Indium substituting for cadmium (In_Cd) in orthorhombic Cd4S3Se (Pmn21, No. 31) (4b site (0.24, 0.66, 0.98), under growth conditions most favorable to the defect) was studied in r2SCAN+rVV10 with HSE06 band edges, where its formation energy ΔE_f with the Fermi level at the center of the bandgap equals -0.51 eV.

Within r2SCAN meta-GGA, a complex of the boron vacancy and carbon substituting for nitrogen (V_B–C_N) in c-BN (remark: C_N–v_B(-3) may not be converged; C_N–v_B can rearrange into a lower defect) is found to have a (2−/3−) CTL above the VBM of 3.70 eV.

the (101) orthorhombic Sc-Pd-Ga compound ScPdGa surface (Pnma, No. 62) (terminated by Ga over Pd) was studied in r2SCAN meta-GGA, where its surface energy σ equals 1.4 J/m2.

The neutral sulfur vacancy (V_S) in α-HgS (at the S-rich extreme) was studied in r2SCAN+rVV10, where its formation energy E_f equals 1.4 eV.

Within r2SCAN meta-GGA, a vacancy of Al next to interstitial H in θ-Al2O3 (C2/m) (remark: v_Al–H_i(-4) may not be converged) is found to have a metastable (3−/4−) CTL above the VBM of 3.57 eV.

Within r2SCAN meta-GGA, a configurationally random alloy of Co2MnGe0.25Ga0.75 (Fm-3m, No. 225) is found to have an average Co–Ge bond length of 2.44 Å and an average Co–Ga bond length of 2.46 Å.

Sb on Te's site in rock-salt BaTe (Fm-3m) was studied in r2SCAN+rVV10 with HSE06 band edges, where its no. of unpaired electrons for defect charge +1 equals 2, its no. of unpaired electrons for defect charge 0 equals 1 and its no. of unpaired electrons for defect charge -1 equals 0.00.

Within r2SCAN meta-GGA, the (010) monoclinic BLiO8S2 surface (Pc, No. 7) (terminated by a half-occupied layer of O over O, O, O, S, B, Li, O, S, 2 O, O, O, 2 O, S, O, Li, B, S, O, O, O, 2 O and O, from the bulk band edges) is found to have an ionization energy of 9.4 eV.